MgFe2Cr3O8 (space group Cm) by r2SCAN+U => hole mass along the a-axis 20 m0, mh* (∥ b) 49 m0
Ba8In (space group I4/mmm) by DFT (r2SCAN) => average volume per atom 59.0 Å^3/atom